Calculated properties

r2SCAN+rVV10 run on Si27C18O45H54 supercell representing low-k OSG (SiCOH) with 2 terminal methyls per 3 Si, reaction Si-O + NH3 → Si-NH2 + H-O of one molecule with one Si-O bond, at one 1.63 Å bond picked for a low product, with the attacked Si bonded to 3 O and 1 C, and the leaving O to 2 Si at an angle of 138° to the bond, at the transition state (remark: the glass is a bond-switching model) finished: Bader charge of the attacked Si = 3.12 e, Bader charge of the leaving O = -1.56 e, Bader charge of the molecule's N = -1.51 e, Bader charge of the transferred H = 0.57 e
r2SCAN+rVV10 run on methylated silica glass (SiCOH) with equal numbers of methyl groups and Si atoms (simulation cell Si22C22O33H66), reaction Si-CH3 + HF → Si-F + CH4 of one molecule with one Si-CH3 bond, at one 1.84 Å bond picked as typical, with the attacked Si bonded to 3 O and 1 C, and the leaving C to 3 H and 1 Si at angles of 110°, 111° and 113° to the bond, in the product (remark: the glass is a bond-switching model) finished: Bader charge of the attacked Si = 3.27 e, Bader charge of the molecule's F = -0.86 e
r2SCAN+rVV10 run on a-SiO2 with OH:Si = 1:6 (Si36O75H6 cell), reaction Si-OH + HF → Si-F + H2O of one molecule with one Si-OH bond, at one 1.62 Å bond picked for a low transition state, with the attacked Si bonded to 4 O, and the leaving O to 1 H and 1 Si at an angle of 118° to the bond, in the product (remark: the glass is a bond-switching model) finished: Bader charge of the attacked Si = 3.26 e, Bader charge of the molecule's F = -0.85 e
r2SCAN+rVV10 run on SiN:H (Si-rich, amorphous, H content 13 at.%, model Si52N56H16), reaction Si-N + H2O → Si-OH + H-N of one molecule with one Si-N bond, at one 1.71 Å bond picked as typical, with the attacked Si bonded to 4 N, and the leaving N to 3 Si at angles of 105° and 117° to the bond, before the molecule comes (remark: the glass is a bond-switching model) finished: Bader charge of the attacked Si = 3.08 e, Bader charge of the leaving N = -2.31 e